Computed values

HSE06 hybrid DFT gives Zr2Co3Al (R-3m) a mean atomic volume of 14.1 Å³ per atom.
PET-OMat-S (machine-learned potential) predicts that Nb5Pd (Cmmm) has a mean atomic volume of 17.8 Å³ per atom.
r2SCAN meta-GGA predicts that SrMgZnAl₂ (I-4m2) has a mean atomic volume of 23.2 Å³ per atom.
PET-OMat-S (machine-learned potential) gives Cd₂Pb₂SeTe₃ (P3m1) a mean atomic volume of 40.1 Å³ per atom.